Calculated properties

Q: What does PBEsol ΔSCF on r²SCAN+rVV10 geometries give for a surface Hf atom (bonded to 6 O, and to O of the adsorbate; 1.8 Å below the adsorbate-free surface's top heavy atom; one of 2 alike) beside reacted CO2 (turned into CHO3 (with OH from the slab, on Hf)) on hydroxylated monoclinic HfO2 (-111) facet with 2.3 terminal OH and 2.3 μ-OH groups per nm² (θ = 0.76 nm⁻²) (remark: its lab check passed, but had no case like this; its calibration, in a metal, may not carry over; other products may be lower; less sure for a transition metal in a compound)?
A: The binding energy Eb of the hafnium 4f7/2 level with respect to the vacuum level of the surface without adsorbates (calibrated to one measured line) is 21.08 eV.

Q: What does r²SCAN ΔSCF on r²SCAN+rVV10 geometries give for a Hf atom (in H5HfO3Si; bonded to 3 O, and to 2 O of the surface) of the adsorbed product of the step Hf-O-H* + SiH3(NiPr2) → Hf-O-SiH3* + HNiPr2 (earlier: HfCl4 binds at O-H and loses Cl as HCl, then H2O replaces the grafted group's Cl with OH, releasing HCl (three times)) on hydroxylated α-cristobalite SiO2(101) (single silanols, 4.9 OH/nm²) (θ = 0.61 nm⁻²) (remark: its lab check passed, but had no case like this; its calibration, in a metal, may not carry over; the product may have lower forms; less sure for a transition metal in a compound)?
A: The binding energy Eb of the hafnium 4f7/2 level with respect to the vacuum level of the surface without adsorbates (calibrated to one measured line) is 22.77 eV.